Computed values

Formula & Space group & System & Theory & Work function Φ [eV] \\
\hline
monoclinic TiVO4 & No. 12 & (001) surface plane, 12.3 Å film & PBEsol & 5.56 \\